{"compound": "Pb₂CdSnTe₄", "space_group": "No. 160", "system": "(112̄0) facet, 8.9 Å slab", "method": "r2SCAN", "ionization energy [eV]": 4.82}
{"compound": "SrLa₂SnO₆", "space_group": "No. 14", "system": "(0 0 1) facet, 9.0 Å slab", "method": "N12", "ionization energy [eV]": 4.87}